Calculated properties

According to rev-vdW-DF2, N_ad on Cp/Ru(0001) with a Cp surface density of 1.9 nm⁻² (surface cell area 1.59 nm²) has a shortest bond from adsorbate N to surface Ru of 1.91 Å.